| crystal | space group | case | functional | result | experiment |
|---|---|---|---|---|---|
| orthorhombic Au4Al | #65 | - | DFT (r2SCAN) | lattice parameter a 4.311 Å; b lattice parameter 9.797 Å; lattice constant c 4.284 Å; D_calc 14.96 g/cc; mean nearest-neighbor separation 2.587 Å; shortest interatomic distance d_min 2.581 Å | Au4Al (cubic): density 16.38 g/cm³ (X-ray density from lattice constant) |
| trigonal zirconium ruthenium phosphide | #157 | As_P center (next to 3 Ru and 6 Zr), site fraction 1/9 | DFT (r2SCAN) | lattice parameter a 6.472 Å; lattice constant c 3.811 Å; average distance from the dopant site to its 9 nearest neighbors 2.697 Å; change in average atomic volume 0.862 % | - |